Computed values

Q: What does r2SCAN give for V_O near the HfO2/Si(001) interface (1.0 Å into the amorphous HfO2 from interface 2, the lower (001) face of Si against HfO2, total charge +1, reaction: H in the O vacancy → the vacancy + H on a nearby anion) (remark: one path at one site in one model; only H's modes are counted; not checked against measurements)?
A: The zero-point correction to the forward barrier (with hydrogen) is -0.061 eV, the zero-point correction to the forward barrier (with deuterium) is -0.043 eV, the zero-point correction to the reverse barrier (with hydrogen) is -0.157 eV, the zero-point correction to the reverse barrier (with deuterium) is -0.111 eV, the zero-point correction to the reaction energy (with hydrogen) is 0.096 eV and the zero-point correction to the reaction energy (with deuterium) is 0.068 eV.